Computed values

Li3SnGe2 (space group Cmmm), (130) surface / r²SCAN+rVV10 / work function Φ: 3.06 eV
ZnAl6Si2 (space group C2/m), (11-3) surface / r²SCAN+rVV10 / work function Φ: 4.21 eV
PbMo3Te3 (space group Imma), (001) slab / r²SCAN+rVV10 / work function Φ: 4.76 eV
ZnSi2 (space group P63/mmc), (10-15) surface / r²SCAN+D4 / work function Φ: 4.28 eV
L12 Ni3Ge (space group Pm-3m), (110) surface / r2SCAN / work function Φ: 4.69 eV
BaPb (space group Cmcm), (010) slab / r2SCAN / work function Φ: 1.92 eV
MnNi4Ga3 (space group R-3m), (01-18) slab / r2SCAN / work function Φ: 4.75 eV
TiFe4Co4ZnGa2 (space group I-4m2), (100) slab / r2SCAN / work function Φ: 4.59 eV
Nb5SiSb2 (space group Pnma), (100) slab / r²SCAN+rVV10 / work function Φ: 4.01 eV
ordered Nb3Sn0.25Ge0.75 (space group P-1), (110) slab / r2SCAN / work function Φ: 3.79 eV
Lu3SnSe2 (space group Immm), (150) slab / r2SCAN / work function Φ: 3.13 eV
Fe2AlGe2 (space group P-4c2), (001) slab / r2SCAN / work function Φ: 4.54 eV